Calculated properties

| Compound | Symmetry | System | Theory | Remark | Result |
|---|---|---|---|---|---|
| Cl on O's site in amorphous In-Ga oxide (In:Ga = 2:1) | - | at an O site originally bonded to Ga at 1.86 Å, Ga at 1.94 Å, In at 2.26 Å | HISS | a learned potential made the glass; not checked against measurements; one site in one model; includes a lasting rearrangement of the glass | Ec − ε(-/+) -0.58 eV |
| single Sb atom on freestanding monolayer 1H-MoS2 with a V_Mo defect | - | - | r2SCAN+rVV10 | not checked against measurements; assumes that the spin changes freely; leaving the opening costs more | barrier to cross the sheet from its most stable binding site 2.56 eV |
| gas-phase dissociation SiMe2F2 → SiMeF2 + CH3 | - | - | PBE0-D3(BJ)//ωB97X-D3(BJ) | not checked against measurements | D_0 4.03 eV |
| reaction NH3* + Br* → NH2* + HBr* on Si-terminated C54-TiSi2(111) | - | - | RPBE//rev-vdW-DF2 | - | transition-state energy relative to the separately adsorbed reactants 1.16 eV |
| W native oxide, modeled as a-WO3 with 4.1 OH/nm² | - | reaction O-H* + Ru(cymene)(chd) → O-Ru(chd)(cymene·H)* (Ru(cymene)(chd) = (1,3-cyclohexadiene)(p-cymene)ruthenium), lateral cell area: 1.46 nm² | rev-vdW-DF2//r2SCAN+rVV10 | not checked against measurements; one patch of a glass that a learned potential made | reaction energy from the separated reactants to the adsorbed products -1.11 eV |
| an adlayer of Al(CH3) on W(110) | - | 1.14 nm² cell | rev-vdW-DF2 | - | φ (coverage 8.8 nm⁻²) 4.82 eV; mean atoms-in-molecules (Bader) net charge per adsorbate at 8.8 per square nanometre 0.69 e; φ (coverage 10.5 nm⁻²) 4.83 eV; mean atoms-in-molecules (Bader) net charge per adsorbate at 10.5 per square nanometre 0.68 e |
| TaC | Fm-3m, no. 225 | randomly distributed substitutional Cl on C sites, 5.8 defects per 100 lattice sites, i.e. 12% of the C sublattice | DFT-PBEsol | - | typical dNN(Cl–Cl) 2.96 Å; typical nearest-neighbor distance from Cl to C 3.05 Å; typical nearest-neighbor distance from Cl to Ta 2.43 Å; typical dNN(C–C) 3.11 Å; typical nearest-neighbor distance from C to Ta 2.12 Å; typical dNN(Ta–Ta) 2.96 Å |
| a-Al2O3 functionalized with OH at 7.2 groups/nm² | - | surface O atom (bonded to H and Al, and to Si of the adsorbate; 0.5 Å below the adsorbate-free surface's top heavy atom) beside intact adsorbed SiBr4, θ = 0.90 nm⁻² | r2SCAN on r2SCAN+rVV10 geometries | one small patch, and a learned potential made the glass; the surface is metastable, as it has a lower form; at best metastable, as a reacted form is lower | Bader effective charge of oxygen in the ground state -1.53 e; O Bader charge (core-hole state, incl. hole charge) -0.95 e |
| intermediate of the gas-phase oxidative addition Rh(C2H4)Cp + SiH2Cl2 → Rh(SiH2Cl)(C2H4)CpCl | - | on the singlet surface but off the reaction path, with the old bonds as well as the new | PBE0-D3(BJ)//ωB97X-D3(BJ) | not checked against measurements | ΔH(298 K) relative to separated reactants -69.4 kJ/mol |
| an isolated pair of neutral F and Cl atoms | - | lowest electronic state found, the interaction energy over the bare nuclei's repulsion | scalar-relativistic r2SCAN | not checked against measurements | V(r)/[Z₁Z₂e²/(4πε₀r)] at a separation of 1.4 Å -0.000948; V(r)/[Z₁Z₂e²/(4πε₀r)] at a separation of 1.5 Å -0.00162 |
| gas-phase dissociative ionization e⁻ + Pt(MeCp)Me2 → PtMe2 + MeCp⁺ + 2 e⁻ | - | - | ωB97M-V//ωB97X-D3(BJ) | not checked against measurements; a ground state's spin is unsure | thermodynamic threshold (T = 0 K) 10.35 eV |
| gas-phase dissociation Hf(NMe2)(OH)2 → Hf(OH)2 + NMe2 | - | - | r2SCAN-D4//ωB97X-D3(BJ) | not checked against measurements | D_0 4.12 eV |
| the gas-phase dissociative ionization e⁻ + Al(MeCp)Me → Al(MeCp) + CH3⁺ + 2 e⁻ | - | - | r2SCAN-D4//ωB97X-D3(BJ) | not checked against measurements | thermodynamic threshold (T = 0 K) 11.30 eV |
| amorphous HfO2 on monolayer MoS2 | - | O atom (bonded to 1 H at 1.01 Å and 3 Hf at 2.23 to 2.28 Å; bonded to the added H; 3.7 Å into the amorphous HfO2 from the interface) at interstitial H (charge +1; 3.7 Å into the amorphous HfO2 from the interface) in a stack | HSE06 on HSE06+D3(BJ) geometries | one small model of the interface | q_O (IAO, ground state) -0.79 e |
| In2O3 in the amorphous state | - | O atom (bonded to 4 In at 2.04 to 2.48 Å), pristine structure from quench run 2 | DFT (r2SCAN) | such values missed their lab check; a learned potential made the glass | NQCC C_Q for ¹⁷O 3.73 MHz; EFG tensor asymmetry 0.60 |
| amorphous In-Ga-Zn-O (In:Ga:Zn = 2:1:1) | - | O atom (neighbours Ga at 1.84 Å (which has 3 O), In at 2.13 Å (6 O), In at 2.15 Å (6 O); 3.07 Å from the defect) at an O vacancy (charge 0; the missing O was bonded to 1 In, 1 Ga and 1 Zn; nearest metals Zn at 1.5 Å, Ga at 1.7 Å, In at 2.1 Å, Ga at 2.9 Å and Zn at 3.5 Å), convolved with a 1 eV broadening function, energies calibrated on the observed peak of ZnO | r2SCAN with half a core hole | not checked against measurements; a learned potential made the glass | cross section at the 1st of 4 maxima in the O K-edge NEXAFS spectrum 1.05 Mb; σ_abs at O K-edge peak 2 of 4 0.74 Mb; photoabsorption cross-section σ at the 3rd of 4 O K-edge peaks 0.92 Mb; σ_abs at the 4th of 4 O K-edge maxima 0.52 Mb |
| interstitial O2 in an amorphous In–Ga–Zn oxide with atomic ratio In:Ga:Zn = 4:2:3 | - | mean for sites next to voids, Fermi energy at the conduction band edge, with respect to gaseous O2 | HISS | a learned potential made the glass; not checked against measurements, and a related check on crystals missed; without dispersion | defect formation energy E^f[X^q] for q = -1 0.07 eV; defect formation energy E^f[X^q] for q = -2 -0.56 eV; defect formation energy E^f[X^q] for q = 0 1.36 eV |
| RuAl | Pm-3m, no. 221 | Ar bound to the Al vacancy, Ar coordination: 7 Al + 7 Ru, one Ru atom shifted from Ru site to Al site | DFT (r2SCAN) | rough, from a coarse k-mesh | relaxation volume 12.9 Å³ |
| the reaction CHNH2* → CNH2* + H* on Si-terminated TiSi(210) (axes b < c < a) | - | - | r2SCAN+rVV10//rev-vdW-DF2 | not checked against measurements | ΔE_rxn (species adsorbed separately) 0.42 eV |
| YNiSi | Pnma, no. 62 | after r2SCAN structural relaxation, unit cell with b < a < c | LAK + Boltzmann transport with a constant relaxation time | the same calculation in r2SCAN missed its lab check on Hall coefficients for a constant mean free path; so anisotropic that a polycrystal's value can lie far from the mean | ordinary RH at 295 K (H ∥ a, low-field limit, negative if electron-like) 5.53 ×10⁻¹⁰ m³/C; ordinary RH (B ∥ b, B → 0, 295 K) -0.954 ×10⁻¹⁰ m³/C; low-field ordinary RH (295 K, H ∥ c) 2.98 ×10⁻¹⁰ m³/C; ordinary RH at 295 K (low-field limit, directional average, negative if electron-like) 2.52 ×10⁻¹⁰ m³/C |
| N on O's site in amorphous In-Ga oxide (In:Ga = 1:1) | - | at an O site originally bonded to Ga at 1.98 Å, Ga at 2.04 Å, In at 2.16 Å, In at 2.54 Å | HISS | a learned potential made the glass; not checked against measurements, and a related check on crystals missed; one site in one model | Ec − ε(-/+) 1.28 eV; ε(-/+) − Ev 2.22 eV |
| surface reaction MoF6(ads) + SiH3(ads) → MoF5(ads) + SiH3F(ads) on Si-terminated tetragonal MoSi2(112) | - | - | optB88-vdW//rev-vdW-DF2 | this method puts whole depositions too far uphill | ΔE_rxn (species adsorbed separately) -0.03 eV |
| amorphous In-Ga-Zn oxide (In:Ga:Zn = 1:1:2) | - | O atom (neighbours Ga at 1.82 Å (which has 4 O), Zn at 1.89 Å (3 O), In at 2.11 Å (6 O)), defect-free, quenched sample 4, 1 eV broadening, energy scale calibrated to ZnO's measured peak | r2SCAN with half a core hole | not checked against measurements; a learned potential made the glass | cross section at the 1st of 3 maxima in the O K-edge NEXAFS spectrum 0.90 Mb; σ_abs at O K-edge peak 2 of 3 0.87 Mb; photoabsorption cross-section σ at the 3rd of 3 O K-edge peaks 0.95 Mb |
| an extra Ru atom in amorphous Y2Si2O7 | - | charge -1, mean over cells' lowest sites | DFT (r2SCAN) | a learned potential made the glass | net Bader charge of Ru -0.41 e; total magnetic moment 1 μ_B |
| gas-phase reaction GeH3(nPr) → GeH4 + propene | - | - | CCSD(T)//PBE0-D3(BJ) | not checked against measurements | enthalpy of reaction at 298 K 98.6 kJ/mol |
| gaseous RuO | - | name: ruthenium monoxide | B2GP-PLYP-D3(BJ)//ωB97X-D3(BJ) | - | vertical ionisation energy (VIE) 8.48 eV |
| the aqueous cleavage of the Si-Si bond of SiF3-Si(SiH3)3 (a cluster model of silicon) by water | - | 3 further explicit waters, in pure water, associative path | ωB97M-V/SMD//B3LYP-D4 | this method missed its lab check | contribution of the gas-phase electronic energy to Δ‡G at T = 25 °C 116.7 kJ/mol; continuum solvation component of the Gibbs free energy barrier at 25 °C -101.8 kJ/mol; zero-point energy contribution to the Gibbs free energy of activation at 25 °C 5.3 kJ/mol; thermal enthalpy term ΔH‡_therm of the Gibbs energy of activation at 25 °C -3.1 kJ/mol; −TΔS‡ at 25 °C 52.0 kJ/mol |
| [Ca(H2O)8]^2+ + NH3 <=> [Ca(NH3)(H2O)7]^2+ + H2O (aqueous) | - | - | r2SCAN-D4/SMD//B3LYP-D4 with 12 explicit outer waters | the same calculation in ωB97M-V/SMD missed its lab check; the method's mean absolute error on like measurements is 1.9 log units | common logarithm of the equilibrium binding constant at 25 °C 1.4 |
| the aqueous cleavage of the Ga-O bond of [Ga(OH)3-OSi(OH)3]⁻ (a cluster model of a silicate of Ga) by H2O2 (keeping its O-O bond) | - | 3 further explicit waters, etchant at 1 mol/L, a path on which the metal first binds the new group | r2SCAN-D4/SMD//B3LYP-D4 | this method missed its lab check; includes the metal's uptake of water; the metal may hold too few waters; forms with a further bridge, which can be much lower, were left out | ΔG(separated reactants → reactant complex) at 25 °C -12.4 kJ/mol; ΔG at 25 °C from the separated reactants to the first transition state (Ga–O bond formation with hydrogen transfer) 40.6 kJ/mol; ΔG for forming the first intermediate, with the bond unbroken and a new non-water ligand on the metal, from the separate reactants at 25 °C -6.7 kJ/mol; Gibbs free energy change from the isolated reactants to the second transition state (involving 2 H transfers) at 25 °C 37.0 kJ/mol; Gibbs free energy change at 25 °C from the separated reactants to the second intermediate, with the bond intact and a new non-water ligand on the metal center 21.6 kJ/mol; Gibbs free energy change from the isolated reactants to transition state 3 (gallium–oxygen bond scission) at 25 °C 29.1 kJ/mol |
| α-quartz SiO2 | P3221 | C on Si's site next to interstitial Li, charge -1, C1 symmetry, local vibrational mode: the 2nd highest of 3, an asymmetric O-C-O stretch, in a phonon gap | DFT (r2SCAN) | - | mode kinetic energy fraction on the defect C 0.44; mode kinetic energy fraction on O at 1.35 Å from the defect's C 0.17; fraction of the mode's kinetic energy on a nearby O atom 0.09; mode kinetic energy fraction on O at 1.33 Å from the defect's C 0.07; angle between the c axis and the displacement of the defect C atom 15 ° |
| ZnInGaO4 | R3m, no. 160 | chemically ordered configuration | DFT-PBEsol | - | radial distance R of the 6 nearest O atoms from In 2.19 Å; stretching force constant between indium and each of its 6 nearest oxygen atoms 4.1 eV/Å² |
| polar orthorhombic (Pca2_1) Hf0.5Zr0.5O2, La on 3.12% of cation sites, Al on 3.12% of cation sites, compensating O vacancies on 1.56% of O sites | - | σ = 0, single SQS configuration, Hf15Zr15LaAlO63 | r2SCAN+rVV10 | not checked against measurements | computed band gap (counting any defect levels) 3.99 eV |